Q: What does RPBE//rev-vdW-DF2 give for CH₃C(CH)CH₂* → CH₃C(CH)CH* + H* on Al/Sc-terminated Al₃Sc(111)?
A: The transition-state energy relative to the adsorbed reactant is 0.55 eV.

Task: estimate the GGA-PBEsol result for LuNiBC [P4/nmm] (geometry optimized at the r²SCAN level).
Answer: resistivity–mean free path product for transport along a, constant-λ approximation 24.0 ×10⁻¹⁶ Ω m², ρ₀λ product along c (constant mean free path approximation) 18.4 ×10⁻¹⁶ Ω m² and resistivity-mean free path product ρλ in the constant-λ approximation (from the orientationally averaged conductivity) 21.8 ×10⁻¹⁶ Ω m²

Q: What does r2SCAN+rVV10 give for the reaction O-H* + Ru(EtCp)(dmpd) → O-Ru(EtCp)* + Hdmpd (Ru(EtCp)(dmpd) = (2,4-dimethylpentadienyl)(ethylcyclopentadienyl)ruthenium) at a full inhibitor layer of acetic acid (bound by AcOH + OH* → C2H3O2* + H2O; 3.4 per nm²) on amorphous SiO₂ film surface with an areal OH density of 4.1/nm² (in-plane cell area 1.45 nm²) (remark: not checked against measurements; one patch of a glass that a learned potential made; the slab has a lower form)?
A: The ΔE_rxn (separated reactants → adsorbed products) is 0.66 eV and the reaction energy including product desorption, relative to the separated reactants is 1.41 eV.

Task: estimate the LAK on r2SCAN geometries result for a Zn atom (bonded to 3 O; to 4 O without the defect; 1.83 Å from the defect) at an O vacancy (charge 0; the missing O was bonded to 1 In, 1 Ga and 2 Zn; nearest metals Zn at 1.8 Å, Ga at 1.9 Å, In at 2.0 Å, Zn at 2.5 Å and Zn at 3.7 Å) in InGaZnO₄ quenched into the amorphous state at 270 K ps⁻¹ (remark: such values missed their lab check; a learned potential made the glass).
Answer: ⁶⁷Zn quadrupole coupling constant (C_Q) -19.3 MHz

Q: What does r2SCAN+rVV10 give for CF₃ on the bare (101) surface of anatase TiO₂ (coverage 0.86 × 10¹⁴ cm⁻², molecular state) (remark: a self-trapped state could be lower; the gap nearly closes, so it's sensitive to the cell and method)?
A: The total Bader charge summed over the adsorbate atoms, net of nuclear charge is 0.55 e, the vacuum energy level shift on adsorption is -0.08 eV and the size of the Hirshfeld-partitioned spin moment on the adsorbed species is 0.00 Bohr magnetons.

Task: estimate the PBEsol (partly with r2SCAN force constants) + T-matrix and Boltzmann transport result for Te on P's site in zinc-blende InP [F-43m] (charge +1, no free-carrier scattering, 1e20 defects/cm³) (remark: the same calculation in r2SCAN missed its lab check on dopants that give free carriers; the defect's scattering is probably a little low).
Answer: κ_L (300 K, boundary MFP 20 nm) 3.64 W/(m·K), κ_L (300 K, boundary MFP 100 nm) 7.64 W/(m·K) and κ_L (300 K, boundary MFP 1000 nm) 13.7 W/(m·K)

Q: What does ωB97X-D3(BJ) give for the reactant complex of the gas-phase addition WO2Cl2 + BH3 → WH(O)(BH2O)Cl2 (singlet)?
A: The entropy difference ΔS vs. free reactants (298 K, 1 bar) is -127.8 J/(mol K) and the q_Hirshfeld (first reactant fragment) is 0.30 e.

Q: What does r2SCAN+rVV10 give for a substrate-free HfO₂ film 5 cation layers thick, cut parallel to the (210) plane of the antipolar Pbca crystal (hkl relative to a 10.0 Å × 5.2 Å × 5.0 Å cell, unpassivated) (remark: not checked against measurements)?
A: The interplanar spacing of cation planes 1 and 2, indexed from the surface with the higher vacuum energy level is 1.848 Å, the interplanar spacing of cation planes 2 and 3, indexed from the surface with the higher vacuum energy level is 1.600 Å, the interplanar spacing of cation planes 3 and 4, indexed from the surface with the higher vacuum energy level is 2.174 Å and the interplanar spacing of cation planes 4 and 5, indexed from the surface with the higher vacuum energy level is 1.298 Å.

Task: estimate the transition-state theory on optB88-vdW//r2SCAN+rVV10 result for the reaction [C5H7O2]* + Mo(CO)6 → [C5H7O2]Mo(CO)5* + CO at a full inhibitor layer of acetylacetone (enol) (bound by Hacac → C5H7O2* + ½ H2; 3.3 per nm²) on bare (110) face of molybdenum (at a gas pressure of 10 Pa, in a 1.54 nm² simulation cell) (remark: not checked against measurements; an unconfirmed saddle; with estimated vibrations).
Answer: Arrhenius activation energy E_a with the adsorbed state as initial state, T = 250 °C 1.98 eV, log10(k/s⁻¹) from the adsorbed state at 250 °C -10.1, decadic logarithm of the reverse reaction rate constant, k in s⁻¹, at 250 °C 6.4 and log10 of the reaction probability per surface collision at 250 °C -22.1

Q: What does RPBE give for Cl substituting for Si at the Σ5 (310)[001] symmetric tilt grain boundary in fluorite NiSi2 (one solute atom per 0.92 nm²) (remark: not checked against measurements; the fracture surfaces are metastable; the cut leaves faces that lie above the crystal's plain ones)?
A: The Rice-Wang ΔW_sep per solute, most favorable free-surface site on either side of the fracture (< 0 embrittling) is -2.33 eV.

Q: What does r2SCAN-D4//ωB97X-D3(BJ) give for the GaCl + Br⁺ + 2e⁻ channel in the electron ionization of gas-phase GaClBr (remark: not checked against measurements)?
A: The thermochemical onset at 0 K is 13.55 eV.

Task: estimate the HSE06 + transition-state theory with r2SCAN prefactors result for a doubly H-occupied O vacancy in amorphous In₂O₃ (site average) (remark: a learned potential made the glass; not checked against measurements; in r2SCAN it would probably ionise first at some sites).
Answer: common logarithm of the jump frequency in s⁻¹ for the lowest-barrier H migration step among metal cations, charge state 0, at 100 °C 3.5, common logarithm of the jump frequency in s⁻¹ for the lowest-barrier H migration step among metal cations, charge state 0, at 250 °C 6.2 and common logarithm of the jump frequency in s⁻¹ for the lowest-barrier H migration step among metal cations, charge state 0, at 400 °C 7.6

Task: estimate the r²SCAN result for Mo on C's site in C [Fd-3m] (net spin 0 μB at charge +2 and 1 μB at charge +1) (remark: a lower electronic state was found; one charge would lose its carrier to a band; such values missed their lab check).
Answer: emission FWHM at 0 K for electron capture in charge state +2 0.18 eV

Task: estimate the r2SCAN with semicore states result for a Zn atom (bonded to 4 O at 1.95 to 2.01 Å) in a-In–Ga–Zn–O with cation ratio In:Ga:Zn = 1:1:2 (pristine, quenched model 3) (remark: such values missed their lab check; a learned potential made the glass).
Answer: ⁶⁷Zn quadrupole coupling constant (C_Q) 14.4 MHz

Q: What does r2SCAN+rVV10//rev-vdW-DF2 give for CN adlayer on Si-terminated NbSi₂(10-12) (slab cell with a surface area of 1.53 nm²) (remark: not checked against measurements; lies above a mixture of thinner and denser layers in rev-vdW-DF2)?
A: The adlayer formation energy per adsorbate at 7.8 nm⁻², from CH₄(g), NH₃(g) and H₂(g) is 2.67 eV.

Task: estimate the r2SCAN on HSE06 geometries result for a boron atom occupying a magnesium lattice site (BMg) in MgO (charge 0, spin 1/2, about C3v symmetry, nucleus: O with 5 Mg at 1.96 to 2.06 Å, 2.76 Å from the atom with the most spin, mean of 3 alike).
Answer: e²qQ/h for ¹⁷O 1.52 MHz and Voronoi atomic spin population ρ 0.040 electrons